NbKS3 (Pm-3m)
functional: DFT (PBEsol)
DOS within ~0.2 eV of E_F: 0.417 states/eV per atom

SnWSSe3 (Pm)
functional: r2SCAN+rVV10
enthalpy of formation: -0.40 eV per atom

KSrP (P4/nmm)
functional: HSE06 hybrid DFT
strong-absorption onset (α = 10 μm⁻¹): 2.672 eV
power reflection coefficient at 589 nm: 20.71 %
refractive index at 589 nm: 2.670
imaginary refractive index (589 nm): 0.025
refractive index at 193 nm: 1.049
imaginary refractive index (193 nm): 1.386

Al2ZnC (R-3m)
functional: MACE-MPA-0 (machine-learned potential)
minimum optical phonon frequency ω_min at the Γ point (imaginary modes negative): 52.85 cm^-1

In3MgBa4 (R-3m)
functional: PET-OMat-S (machine-learned potential)
remark: without LO-TO splitting
highest Γ-point phonon frequency: 134 cm^-1

Fe13Ge3 (Pm-3m), under uniaxial strain of +0.75% in the [110] direction
functional: r2SCAN meta-GGA
volume: 12.0 A^3/atom

Sr3Pb3N2Bi2 (P-3m1)
functional: HSE06 hybrid DFT
remark: doubtful: the gap is so narrow that the bands may be crossed or inverted
computed smallest direct gap: 0.101 eV

BiAlRbH (P3m1)
functional: SG4
enthalpy of formation: -0.18 eV per atom